With r2SCAN, we obtain for the Zn7Ta6 (10-11) surface (R-3m) (4.3 Å thick film) an E_surf of 2.4 J m⁻². Calculations on the (110) surface of Y5RuIr4 (P4/mmm) (7.2 Å film) with r2SCAN yield an E_surf of 1.6 J m⁻². With rev-vdW-DF2, we obtain for the GaNiY (010) surface (Pnma) (4.2 Å thick film) (remark: doubtful: it includes the strain energy of another functional's geometry) an E_surf of 1.5 J m⁻². Calculations on the HgCaO2 (11-20) surface (R-3m) (3.6 Å thick film) with LDA yield an E_surf of 0.8 J m⁻². With MS1, we obtain for the Pd4Cr (001) surface (I4/m) (5.8 Å thick film) (remark: not the ground state; doubtful: it includes the strain energy of another functional's geometry) an E_surf of 1.7 J m⁻². With rMS-RPBEl, we obtain for the RuMo2Ti2 (110) surface (I4/mmm) (4.4 Å thick film) (remark: doubtful: it includes the strain energy of another functional's geometry) an E_surf of 2.6 J m⁻². With PBEsol, we obtain for the (100) surface of Pd3In2As (Cmc21) (17.4 Å film) (remark: doubtful: the cells may differ in a second way, such as a distortion that only some of them made, so their differences needn't come from the stated change) an E_surf of 1.0 J m⁻². Calculations on the (110) surface of CaAuBi (F-43m) (19.4 Å film) with LDA (remark: doubtful: it includes the strain energy of another functional's geometry) yield an E_surf of 1.0 J m⁻². With r2SCAN, we obtain for the Sn13Fe2 (100) surface (P-1) (13.6 Å thick film) (remark: doubtful: it includes the strain energy of another functional's geometry) an E_surf of 0.4 J m⁻². With CHGNet 0.3.0 (machine-learned potential), we obtain for the Pt3Mn (0001) surface (P63/mmc) (11.2 Å thick film) an E_surf of 0.8 J m⁻². With r²SCAN+rVV10, we obtain for the (100) surface of BeZn2Te3 (Imm2) (8.4 Å film) (remark: doubtful: it includes the strain energy of another functional's geometry) an E_surf of 0.5 J m⁻². With SG4, we obtain for the Cu4Mg2Ca (100) surface (I4/mmm) (16.4 Å thick film) (remark: doubtful: it includes the strain energy of another functional's geometry) an E_surf of 1.3 J m⁻². Calculations on the TiCsO6I (11-20) surface (P312) (10.4 Å thick film) with HSE06 yield an E_surf of 0.5 J m⁻². Calculations on the (110) surface of MgHf4Zr5 (P4/mmm) (8.9 Å film) with r2SCAN yield an E_surf of 1.6 J m⁻². Calculations on the Zn2Rh2Mg (100) surface (P4/mbm) (13.8 Å thick film) with MS-PBEl (remark: doubtful: it includes the strain energy of another functional's geometry) yield an E_surf of 1.6 J m⁻². Calculations on the (11-20) surface of HNiOCl (P63mc) (8.3 Å film) with HISS (remark: doubtful: it includes the strain energy of another functional's geometry) yield an E_surf of 0.4 J m⁻².